DFT results

1. CaRuO3 (P6322): PBEsol+DMFT maximum long-time d-shell magnetic moment in the paramagnetic phase 0.793 Bohr magnetons, max. instantaneous d moment 1.676 Bohr magnetons
2. Hg$_2$CdS$_3$ (I-4m2), Hg$_\text{S}^{×}$ defect (next to 4 Hg), 30-atom cell: r²SCANh calculated largest eigenvalue gap in the neighborhood of the Fermi level 1.269 eV
3. AlCd$_2$AgSe$_4$ (I-42m), (100) facet, 15.0 Å film: SCAN+rVV10 CBM depth below vacuum 5.04 eV
4. Ca$_2$BaAs$_2$O$_8$ (R-3), Va$_\text{As}^{×}$ defect, 26-atom cell: optB88-vdW total spin magnetic moment of the cell 1 Bohr magnetons
5. PdHf (Cmcm): DFT (r2SCAN) mean density of states in a window of roughly ±0.4 eV centred on E$_F$ 0.599 states/eV per atom
6. BaMgS2, (001) film, about 9 Å thick (on the ordered crystal's own axes): HISS ionization potential (IP) 5.32 eV
7. YNi2CuGa4 (R-3m), (11-20) surface, 4.1 Å film: hybrid DFT (HSE06) work function φ 4.39 eV
8. SnLa$_3$Sb$_2$ (Immm), (100) facet, 9.0 Å film: hybrid DFT (HSE06) ionization potential (IP) 3.77 eV